Computed values

Formula & Symmetry & System & Theory & Mean atomic volume [Å³ per atom] \\
\hline
hexagonal In₂GaAs₃ & P6₃mc & +0.5% biaxial strain parallel to (0001) & DFT (LDA) & 26 \\
CoRu2NiSi4 & Pm & - & MACE-MPA-0 (machine-learned potential) & 13 \\